Computed values

compound & case & method & shortest bond length between an Al atom of the adsorbate and an H atom of the surface [Å] & largest change in Al–C bond distance upon adsorption [Å] \\
\hline
AlEt3 adsorbed on Si(100)-(2×1), with one H on each dimer atom & non-dissociative adsorption, θ = 0.85 nm⁻² & r2SCAN+rVV10 & 1.97 & 0.016 \\